DFT results

DFT-r2SCAN gives rhombohedral ScZrPTe [R3m, rhombohedral] a mean Bader charge (Sc) of 1.55 e, a mean Bader charge (Zr) of 1.65 e, a mean Bader charge (P) of -1.99 e and a mean Bader charge (Te) of -1.21 e.